Computed values

(1 1 0)-oriented HgZn2S3 surface in #4, 11.4 Å slab; PET-OMat-S (machine-learned potential); surface energy σ: 0.24 J m-2
(10-10)-oriented CoNiAs surface in #189, 15.6 Å slab; SG4 (remark: doubtful: it includes the strain energy of another functional's geometry); surface energy σ: 1.75 J m-2
(0 1 0)-oriented SrCa3Zn surface in #8, 8.2 Å slab; MACE-MPA-0 (machine-learned potential); surface energy σ: 0.45 J m-2
(1 1 0)-oriented magnesium carbodiimide surface in #122, 15.8 Å slab; GGA-PBEsol (remark: doubtful: the cells may differ in a second way, such as a distortion that only some of them made, so their differences needn't come from the stated change); surface energy σ: 0.28 J m-2
Pb3SnSe3Te in P4mm, (110) surface, 12.6 Å film; r²SCAN; surface energy σ: 0.19 J m-2
(1 0 0)-oriented PtNi3Al4 surface in #139, 10.3 Å slab; GGA-PBEsol; surface energy σ: 1.65 J m-2
(0 0 1)-oriented rutile magnesium difluoride surface in #136, 13.8 Å slab; r²SCAN; surface energy σ: 1.15 J m-2
(1 0 0)-oriented W3Al8 surface in #12, 8.9 Å slab; HSE (remark: doubtful: it includes the strain energy of another functional's geometry); surface energy σ: 2.60 J m-2
(1 1 0)-oriented neptunium monoselenide surface in #225, 8.0 Å slab; MACE-MPA-0 (machine-learned potential); surface energy σ: 1.07 J m-2
(1 1 0)-oriented NiCuAl surface in #107, 6.2 Å slab; GGA-PBEsol; surface energy σ: 1.63 J m-2
TiNi3Zn2 in P-3m1, (10-10) surface, 10.6 Å film; GGA-PBEsol; surface energy σ: 2.18 J m-2
(1 0 0)-oriented BaLaSi2 surface in #63, 6.8 Å slab; r2SCAN+rVV10 (remark: doubtful: it includes the strain energy of another functional's geometry); surface energy σ: 1.11 J m-2